We ran LAK on r2SCAN geometries on a Ga atom (bonded to 4 O at 1.82 to 1.89 Å) in amorphous In-Ga-O with In:Ga = 1:2 (defect-free, quenched sample 5) (remark: such values missed their lab check; a learned potential made the glass) and found that its quadrupole coupling C_Q of ⁷¹Ga is -15.3 MHz.

We ran HSE06 on r2SCAN geometries on a Ga atom (bonded to 4 O; 3.52 Å from the defect) at an O vacancy (charge +2; the missing O was bonded to 3 Ga and 1 Zn; nearest metals Zn at 2.3 Å, Ga at 2.4 Å, Ga at 2.5 Å, Ga at 2.6 Å and Ga at 3.2 Å) in amorphous Ga-Zn-O with Ga:Zn = 5:1 (remark: such values missed their lab check; a learned potential made the glass; includes a lasting rearrangement of the glass) and found that its quadrupole coupling C_Q of ⁷¹Ga is -15.6 MHz.

We ran r2SCAN with semicore states on a Ga atom (bonded to 5 O at 1.84 to 2.03 Å) in amorphous Ga2O3 (defect-free, quenched sample 6) (remark: such values missed their lab check; a learned potential made the glass; the sign means little, as η is near 1) and found that its quadrupole coupling C_Q of ⁷¹Ga is -27.2 MHz.

When a Ga atom (bonded to 4 O; 2.83 Å from the defect) at interstitial H (charge -1; as a hydroxyl; nearest metals Ga at 2.3 Å, Ga at 2.6 Å, In at 2.7 Å, Ga at 2.8 Å and Ga at 3.1 Å) in amorphous In-Ga-O with In:Ga = 1:5 is calculated with LAK on r2SCAN geometries (remark: such values missed their lab check; a learned potential made the glass; metals trap two of the electrons, and in HSE06 such forms are almost never as stable as charge +1), the quadrupole coupling C_Q of ⁷¹Ga is 7.3 MHz.

We ran HSE06 on r2SCAN geometries on a Ga atom (bonded to 5 O; 3.44 Å from the defect) at an O vacancy holding one H (charge +1; as H on metal; the missing O was bonded to 1 In and 2 Ga; nearest metals Ga at 2.1 Å, In at 2.5 Å, Ga at 2.6 Å, Ga at 3.2 Å and Ga at 3.4 Å) in amorphous indium gallium zinc oxide with an atomic ratio of In:Ga:Zn = 1:4:1 (remark: such values missed their lab check; a learned potential made the glass; the sign means little, as η is near 1) and found that its quadrupole coupling C_Q of ⁷¹Ga is -15.9 MHz.

We ran r2SCAN with semicore states on a Ga atom (bonded to 4 O at 1.83 to 1.91 Å) in amorphous In-Ga-Zn oxide (In:Ga:Zn = 3:2:1) (defect-free, quenched sample 4) (remark: such values missed their lab check; a learned potential made the glass) and found that its quadrupole coupling C_Q of ⁷¹Ga is 28.3 MHz.

We ran r2SCAN with semicore states on a Ga atom (bonded to 4 O at 1.82 to 1.87 Å) in amorphous Ga-Zn-O with Ga:Zn = 2:1 (defect-free, quenched sample 6) (remark: such values missed their lab check; a learned potential made the glass) and found that its quadrupole coupling C_Q of ⁷¹Ga is 21.1 MHz.

When a Ga atom (bonded to 4 O; 1.93 Å from the defect) at an O vacancy (charge +2; the missing O was bonded to 1 In and 2 Ga; nearest metals Ga at 1.9 Å, In at 2.0 Å, Ga at 2.2 Å, In at 2.9 Å and Ga at 3.6 Å) in amorphous In-Ga-Zn oxide (In:Ga:Zn = 2:3:1) is calculated with r²SCAN (remark: such values missed their lab check; a learned potential made the glass; includes a lasting rearrangement of the glass), the quadrupole coupling C_Q of ⁷¹Ga is -13.1 MHz and the field-gradient asymmetry η is 0.61.